Simulation summary

formula; symmetry; method; formation energy [eV/atom]
BaGaSnSb3; P21/m; GAM; -0.20